Simulation summary

NpSb in Fm-3m, (001) surface, 12.2 Å film by r2SCAN -> work function Φ 3.93 eV